Computed values

When Cd₃Zn₂Se₃Te₂ (Cm) (ε = -2.25% along [100], all other strain components zero) is calculated with r2SCAN, the mean distance to the nearest neighbour is 2.552 Å, the shortest distance from Se to its first shell of neighbours is 2.437 Å and the longest distance from Se to its first shell of neighbours is 2.666 Å.
We ran r2SCAN on Pb₅HgO₆ (C2/m) (remark: doubtful: two programs disagree under PBEsol) and found that its mean distance to the nearest neighbour is 2.332 Å, its lattice constant b is 10.65 Å and its β of the conventional cell is 107.8 °.
When Co₄Pt₅Cu (P4/mmm) (+3% equibiaxial strain in (001), other strain components zero) is calculated with PBEsol, the mean distance to the nearest neighbour is 2.648 Å, the shortest distance from Pt to its first shell of neighbours is 2.620 Å and the longest distance from Pt to its first shell of neighbours is 2.753 Å.
When Ti₃Ni₄Ge₂Si₂ (Immm) (+2% equibiaxial strain in (001), other strain components zero) is calculated with r2SCAN, the mean distance to the nearest neighbour is 2.419 Å, the shortest distance from Si to its first shell of neighbours is 2.325 Å and the longest distance from Si to its first shell of neighbours is 2.328 Å.